DFT results

SevenNet-0 (machine-learned potential) gives KAgAlGaS4 (space group I-4) a formation enthalpy of -0.80 eV/atom.

r²SCAN+SOC predicts that Ta₄CN₃ (space group Pm, no. 6) has a formation enthalpy of -0.89 eV/atom.

vdW-DF2 gives Mo₂TiC₃ (space group I4/mmm, no. 139) a formation enthalpy of -0.25 eV/atom.

HSE gives Ga₇P₃As₄ (space group R3m, no. 160) (remark: doubtful: it includes the strain energy of another functional's geometry) a formation enthalpy of -0.48 eV/atom.

LDA gives CaCuGe (space group P63/mmc) (remark: doubtful: it relaxed to a cell whose proportions differ from the given one's by over 8%) a formation enthalpy of -0.45 eV/atom.

GGA-PBEsol predicts that KNO₃ (space group R32, no. 155) has a formation enthalpy of -1.11 eV/atom. When KNO3 (Pnma) is measured, the formation enthalpy is -494.63 kJ/mol, or -1.0253 eV/atom (298.15 K).

rSCAN predicts that ZrWFe2 (space group P4/mmm) (remark: doubtful: it includes the strain energy of another functional's geometry) has a formation enthalpy of 0.13 eV/atom.

r²SCAN gives MoSeTe (space group P6₃mc, no. 186) (remark: doubtful: it includes the strain energy of another functional's geometry) a formation enthalpy of -0.30 eV/atom.